When AgHS (C2/m, No. 12) is calculated with HSE06, the theoretical largest energy gap near the Fermi level is 1.645 eV and the theoretical E_LUMO − E_HOMO is 1.645 eV. When the (010) surface of Sr3SiCl2 (Immm) (13.2 Å film) is calculated with HSE06, the ionization potential is 2.01 eV.